Simulation summary

When gaseous PdCp (name: (cyclopentadienyl)palladium) is calculated with ωB97X-D3(BJ) (remark: a structure keeps a stray imaginary mode), the minimum center–ligand bond length r(Pd–C) is 2.303 Å and the maximum centre-to-ligand Pd–C distance is 2.383 Å.